With r²SCAN, we obtain for ScGa₅N₆ (space group P3m1) a heat of formation of -0.79 eV per atom.